Calculated properties

intermetallic Mn$_{3}$Pt$_{2}$Ni$_{5}$ [Pmmm, No. 47] / MACE-MPA-0 (machine-learned potential) (remark: doubtful: it relaxed to a cell whose proportions differ from the given one's by over 8%) / formation energy -0.1 eV per atom
intermetallic Ca$_{2}$Pd$_{2}$Au$_{3}$ [C2/m, No. 12] / HSE06 (remark: doubtful: it includes the strain energy of another functional's geometry) / formation energy -0.7 eV per atom
K2BiSbS2Se2 [Cm] / PBEsol / formation energy -0.8 eV per atom
zinc nitride ZnN$_{6}$ [C2, No. 5] / mBEEF (remark: doubtful: it includes the strain energy of another functional's geometry) / formation energy 0.4 eV per atom; vs experiment: ZnN6 (phase not stated): formation enthalpy 52 kcal/mol (298.15 K)
intermetallic Ta$_{3}$MnRu$_{2}$ [P4/mmm, No. 123] / r2SCAN+rVV10 / formation energy -0.3 eV per atom
Sn5S6Se4 [C2/m] / r2SCAN+D3(BJ)-ATM (remark: doubtful: it includes the strain energy of another functional's geometry) / formation energy -0.5 eV per atom
W$_{2}$S$_{3}$Te [P2/m, No. 10] / rVV10 / formation energy -0.6 eV per atom
thallium indium sulfide Tl$_{5}$InS$_{4}$ [C2/m, No. 12], free-standing 2D crystal, thickness 1 layer / r2SCAN+rVV10 / formation energy -0.5 eV per atom